DFT results

## TiNi4P2(201) surface [P4_2/mnm]
r2SCAN meta-GGA results
γ_surf: 1.9 J m⁻²

## Cr2Si [Pmmn], non-spin-polarized
r2SCAN meta-GGA results
ρ_calc: 6.24 g/cm3
cohesive energy per atom: 3.94 eV per atom
density of states at the Fermi level: 0.599 per eV per atom

## Mg2Ti2Se5 [P2_1/m]
r2SCAN+rVV10 results
cell volume per atom: 21 Å³ per atom

## IrTaO5 [P2/m]
r2SCAN+rVV10 results
remark: the magnetic order is undecided
largest site-resolved magnetic moment: 0.22 Bohr magnetons
magnetization: 0.04 T
magnitude of the spin polarization at the Fermi level: 13 %
energy advantage of parallel spin alignment over the best alternative arrangement: -0.1 meV per magnetic atom

## Fr5BiH2 [Ibam]
HSE06 hybrid DFT results
calculated band gap: 0.8 eV

## Au3SeF [R3m]
r2SCAN+rVV10 results
ρ_calc: 11.10 g/cm3
formation energy ΔE_cp relative to the most competing phases: 265 meV atom⁻¹
cohesive energy per atom: 3.23 eV per atom

## Ti4Fe3Pd4Sn4 [P-43m], (100) surface
r2SCAN meta-GGA results
γ_surf: 1.6 J m⁻²

## CaMgCoSnS4 [Cmc2_1]
r2SCAN meta-GGA results
ρ_calc: 3.68 g/cm3
formation energy ΔE_cp relative to the most competing phases: 160 meV atom⁻¹
cohesive energy per atom: 4.07 eV per atom

## MgGaAlSnAs4 [I-4]
HSE06 hybrid DFT results
calculated smallest direct gap: 1.36 eV

## β-Fe2O(PO4) [I41/amd]
r2SCANh results
total magnetic moment per atom: 0.0 μB per atom

## NaNi3O6 [C2/m]
r2SCAN+U+rVV10 results
ρ_calc: 4.36 g/cm3

## V4PoTe3 [Pmm2]
r2SCAN+rVV10 results
formation energy per atom: -0.5 eV per atom

## InGaV2O6 [R3]
r2SCAN+U results
calculated smallest direct gap: 1.42 eV

## Cr4Si3 [Cmcm]
r2SCAN meta-GGA results
ρ_calc: 5.39 g/cm3
formation energy ΔE_cp relative to the most competing phases: 215 meV atom⁻¹
cohesive energy per atom: 4.00 eV per atom
density of states at the Fermi level: 0.64 per eV per atom

## TaFe4Si [Cmc2_1]
r2SCAN meta-GGA results
formation energy per atom: -0.2 eV per atom

## Ba2ThZr4N8 [I4mm]
r2SCAN meta-GGA results
ρ_calc: 6.70 g/cm3
formation energy ΔE_cp relative to the most competing phases: 204 meV atom⁻¹
cohesive energy per atom: 6.26 eV per atom

## CuCF6 [P2_1]
r2SCAN+rVV10 results
ρ_calc: 3.34 g/cm3
formation energy ΔE_cp relative to the most competing phases: 11 meV atom⁻¹
cohesive energy per atom: 4.10 eV per atom

## HfSbSiSe6 [P2_1/c], non-spin-polarized
r2SCAN+rVV10 results
formation energy per atom: -0.7 eV per atom

## NiAs-type MgTe [P6_3/mmc]
HSE06 hybrid DFT results
calculated band gap: 1.5 eV
experiment: MgTe (phase not stated): band gap 3.5 eV (approximate value)

## Au2RuMoO6 [Pc]
r2SCAN meta-GGA results
largest site-resolved magnetic moment: 0.81 Bohr magnetons
magnetization: 0.00 T
energy advantage of parallel spin alignment over the best alternative arrangement: -10 meV per magnetic atom

## Fe3MoO6 [R-3]
HSE06 hybrid DFT results
formation energy per atom: -1.7 eV per atom

## ZnWSiN4 [Cmcm]
r2SCAN meta-GGA results
total magnetic moment per atom: 0.0 μB per atom

## PtAu2MoO6 [P2/c]
r2SCAN meta-GGA results
calculated band gap: 1.1 eV

## GdCoGe [P4/nmm], double counting: fixed, bands: pbesol, kelvin: 600
PBEsol+DMFT at 600 K with a fixed double counting, paramagnetic results
charge gap of the paramagnetic DMFT solution: 0.0 eV
m*/m_DFT from DMFT: 1.80
DMFT electronic specific heat coefficient per formula unit: 14.5 mJ/(mol K²)
largest PM-state long-lived site magnetic moment along one axis calculated with DMFT: 0.50 Bohr magnetons
largest single-axis instantaneous local moment from dynamical mean-field theory: 1.49 Bohr magnetons

## CuF [Cmcm]
r2SCAN+U results
formation energy per atom: -1.1 eV per atom

## V3O4 [Fdd2]
r2SCAN meta-GGA results
formation energy per atom: -2.5 eV per atom

## Cr2SnBi4 [P2_1/m]
r2SCAN+rVV10 results
largest site-resolved magnetic moment: 2.89 Bohr magnetons
magnetization: 0.00 T
magnitude of the spin polarization at the Fermi level: 13 %

## Ba4P2Te [I-42d]
r2SCAN+rVV10 results
formation energy per atom: -1.5 eV per atom

## Ca4AuSb3 [Fdd2]
r2SCAN meta-GGA results
total magnetic moment per atom: 0.0 μB per atom

## V4MnFe3(001) surface [P-4m2]
r2SCAN meta-GGA results
work function Φ: 4.2 eV

## ScMn3P3 [P2_1/m]
r2SCAN+rVV10 results
cell volume per atom: 16 Å³ per atom

## Si3BN5 [P6_3/mmc]
r2SCAN meta-GGA results
ρ_calc: 3.13 g/cm3
formation energy ΔE_cp relative to the most competing phases: 263 meV atom⁻¹
cohesive energy per atom: 5.95 eV per atom